We ran DFT (PBEsol) on Ti substituting for Hf at the (110) twin boundary in monoclinic HfO2 (charge 0, one solute atom per 1.15 nm²) (remark: not checked against measurements) and found that its segregation energy from a substitutional site in bulk HfO2 (negative if bound) (most stable site) is -0.36 eV.